Calculated properties

rev-vdW-DF2 run on F adsorbate on a stepped Ir(211) slab, the most weakly bound atom of an adsorbed layer of 5.5 F atoms/nm² (4 per cell), with the others left on the surface, most stable site finished: imaginary vibrational frequency of F in the fixed host (lowest of three modes) = 42 cm⁻¹, vibrational frequency of F in the fixed host (middle of three modes) = 146 cm⁻¹, vibrational frequency of F in the fixed host (highest of three modes) = 573 cm⁻¹